With r2SCAN, we obtain for the point defect Sn$_{Ga}$ in tetragonal ordered In$_{0.5}$Ga$_{0.25}$Al$_{0.25}$N [P$\bar{4}$2m, No. 111] (1-in-4 replacement) (remark: doubtful) a ΔE$_{sub}$ of 2.0 eV.
With r2SCAN, we obtain for F substituting for O (site 1 of 2) in RbCO2 [Pbam] (1 in 16) a calculated largest energy gap near the Fermi level of 2.226 eV and a calculated highest occupied to lowest unoccupied eigenvalue gap of 1.061 eV.
With HISS, we obtain for CaNiSi2 [P63/mmc] a density of states N(E) averaged over approximately E$_{F}$ ± 0.2 eV of 0.225 states/eV per atom.
With HISS, we obtain for a (10$\bar{1}$1)-oriented surface of trigonal CaMg$_{2}$O$_{8}$P$_{2}$ [P$\bar{3}$, No. 147] (film 11.5 angstroms in thickness) a VBM depth below vacuum of 8.5 eV.
With PBEsol, we obtain for the point defect Ru$_{Fe}$[0] in tetragonal CFe$_{2}$RuSc [P4/mmm, No. 123] (supercell size: 30 atoms) (remark: doubtful) a density of states N(E) averaged over approximately E$_{F}$ ± 0.4 eV of 0.938 states/eV per atom, an electron spin polarization in an energy window around E$_{F}$ of -23.03 %, a total spin magnetic moment of the cell of 4.28 Bohr magnetons and a largest on-site spin moment of 1.135 Bohr magnetons.
Calculations on a (11$\bar{2}$0)-oriented surface of MAX-phase CGaTi$_{2}$ (film 6.1 angstroms in thickness) with PBEsol yield a calculated band gap of 0.0 eV.
With HSE06, we obtain for rhombohedral CaHSbZn [R3m, No. 160] a calculated largest energy gap near the Fermi level of 0.861 eV and a calculated highest occupied to lowest unoccupied eigenvalue gap of 0.861 eV.
Calculations on a (0 0 1)-oriented surface of orthorhombic InSn [Pmmn, No. 59] (film 20.1 angstroms in thickness) with HISS yield a work function φ of 4.2 eV.
Calculations on Ag substituting for W in WPt2 [Immm] (1 in 9) with PBEsol (remark: doubtful) yield a ΔE$_{sub}$ of 1.8 eV.
Calculations on a (0 1 0)-oriented surface of monoclinic AsCdPSi [Cc, No. 9] (film 8.1 angstroms in thickness) with r2SCAN yield a VBM depth below vacuum of 5.4 eV.
With r2SCAN, we obtain for the point defect V$_{N}$[0] (next to 4 Al) in tetragonal Al$_{2}$GaN$_{3}$ [I$\bar{4}$m2, No. 119] (supercell size: 54 atoms) a mean radial shift ⟨Δr⟩ of the defect's first neighbours (negative if inward) of -0.007 Å and a maximum atomic displacement in the host lattice of 0.044 Å.
With HISS, we obtain for monoclinic C$_{9}$LaW$_{8}$ [Cc, No. 9] (pair in the middle configuration) a density of states N(E) averaged over approximately E$_{F}$ ± 0.4 eV of 0.285 states/eV per atom.
Calculations on the point defect V$_{Cl}$[0] (site 1 of 2) in rhombohedral Cl$_{6}$CsScTl$_{2}$ [R3, No. 146] (supercell size: 30 atoms) with r2SCAN yield a calculated largest energy gap near the Fermi level of 3.655 eV and a calculated highest occupied to lowest unoccupied eigenvalue gap of 0.210 eV.
With HSE06, we obtain for a (0 1 0)-oriented surface of monoclinic CGe$_{2}$Si$_{2}$ [Cm, No. 8] (film 3.6 angstroms in thickness) (remark: doubtful: it includes the strain energy of another functional's geometry) a γ$_{surf}$ of 1.0 J/m².
Calculations on the point defect Mg$_{P}$[0] in tetragonal BaMg$_{2}$P$_{2}$ [I4/mmm, No. 139] (45-atom simulation cell, with respect to the elemental phases) with PBEsol yield a formation energy of 3.6 eV.
With PBEsol, we obtain for trigonal C$_{4}$Mo$_{2}$SiTi [P3m1, No. 156] a density of states N(E) averaged over approximately E$_{F}$ ± 0.4 eV of 0.290 states/eV per atom.
With PBEsol, we obtain for a (1 0 0)-oriented surface of orthorhombic ordered RbCl$_{0.2}$I$_{0.8}$ [Immm, No. 71] (film 10.0 angstroms in thickness) a γ$_{surf}$ of 0.2 J/m².
With PBEsol, we obtain for monoclinic Cd$_{2}$PbSeTe$_{2}$ [Cm, No. 8] a lowest zone-center optical phonon frequency (negative if imaginary) of 20.72 cm⁻¹.
Calculations on the (10-11) surface of MgAg3Ga3 [R-3] (12.2 Å film) with OFR2 (remark: doubtful: it includes the strain energy of another functional's geometry) yield a γ$_{surf}$ of 0.8 J/m².
With r²SCAN+rVV10, we obtain for the point defect Cu$_{Mo}$ in wolframite-type nickel molybdate (1-in-4 replacement) (remark: not the ground state; doubtful: the moment doesn't fit the electron count, so bands are partly filled on this k-mesh) a calculated highest occupied to lowest unoccupied eigenvalue gap of 0.000 eV.
Calculations on the point defect V$_{I}$[0] (site 2 of 4) in monoclinic AlI$_{4}$Tl [P2$_{1}$/c, No. 14] (supercell size: 24 atoms) with PBEsol+SOC yield a total spin magnetic moment of the cell of 1.065 Bohr magnetons, a largest on-site spin moment of 0.170 Bohr magnetons and a largest orbital moment magnitude on any atom of 0.008 Bohr magnetons.
Calculations on a (11$\bar{2}$0)-oriented surface of hexagonal AsPtSr [P$\bar{6}$m2, No. 187] (film 6.4 angstroms in thickness) with HSEsol (remark: doubtful: it includes the strain energy of another functional's geometry) yield a γ$_{surf}$ of 1.1 J/m².
Calculations on the point defect Bi$_{Si}$ (site 2 of 2) in coesite (silica) [C2/c, No. 15] (1-in-8 replacement) with r2SCAN yield a total spin magnetic moment of the cell of 1 Bohr magnetons and a largest on-site spin moment of 0.236 Bohr magnetons.
With r2SCAN, we obtain for trigonal Br$_{6}$NaRb$_{2}$Rh [P$\bar{3}$m1, No. 164] a length of lattice vector a of 7.427 Å and a cell length c of 6.971 Å.
Calculations on the (101) surface of SrNi2Ge2 [I4/mmm] (11.5 Å film) with HISS (remark: doubtful: it includes the strain energy of another functional's geometry) yield a γ$_{surf}$ of 1.0 J/m².
With PET-OMAD-S (machine-learned potential), we obtain for tetragonal Se$_{2}$Ti$_{3}$ [I4/mmm, No. 139] (remark: doubtful: it includes the strain energy of another functional's geometry) an E$_{form}$ of -1.0 eV/atom.
With r2SCAN, we obtain for the point defect Sc$_{Y}$ (15-fold site) in hexagonal As$_{3}$Y$_{5}$ [P6$_{3}$/mcm, No. 193] (1-in-20 replacement) a ΔE$_{sub}$ of 0.3 eV.
With r2SCAN, we obtain for a (0 1 0)-oriented surface of orthorhombic ordered Mg$_{0.4}$Cd$_{0.6}$Se$_{0.4}$Te$_{0.6}$ [Imm2, No. 44] (film 4.5 angstroms in thickness) an EA of 3.5 eV.
Calculations on the point defect W$_{Ta}$[0] (next to 8 Ta) in orthorhombic Ta$_{7}$W$_{5}$ [Cmmm, No. 65] (supercell size: 24 atoms) with r2SCAN yield a mean radial shift ⟨Δr⟩ of the defect's first neighbours (negative if inward) of -0.027 Å and a maximum atomic displacement in the host lattice of 0.027 Å.
With PBEsol, we obtain for Pt substituting for Au in AuCu4Sn3 [Pmm2] (1 in 4) a density of states N(E) averaged over approximately E$_{F}$ ± 0.4 eV of 0.424 states/eV per atom.
Calculations on orthorhombic AsBa$_{2}$SbZn [Cmc2$_{1}$, No. 36] with vdW-DF3-opt2 yield a calculated band gap of 0.0 eV.
Calculations on orthorhombic CuLi$_{5}$ [Amm2, No. 38] with AM05 yield a density of states N(E) averaged over approximately E$_{F}$ ± 0.4 eV of 0.407 states/eV per atom.